Simulation summary

1. amorphous SiO₂ with 4.1 OH/nm², band of the antisymmetric Si-O stretch of O bonded to two Si (mixed with the rock of CH3 bonded to N; antisymmetric N-C stretch of CH3 bonded to N; one mode per cell) at the reacting site after the step O-H* + SiMe2(NMe2)2 → O-SiMe(NMe2)2* + CH4, 1.5 nm² cell: rev-vdW-DF2 (remark: not checked against measurements; one small patch, and a learned potential made the glass; the product may have lower forms) infrared intensity per cell for polarization perpendicular to the surface 8.8 km/mol
2. otherwise H-covered Si(111), band of the wag of SiH2 bonded to Cl and Si (one mode per cell) at the reacting site after the step SiH2Cl2(g) → SiH2Cl* + Cl* (at two neighbouring top atoms (bare Si and bare Si)), 1.2 nm² cell: DFT-PBEsol (remark: not checked against measurements; the product may have lower forms; rough, from few k-points) integrated IR absorption intensity per cell, summed over both in-plane polarisations 18 km/mol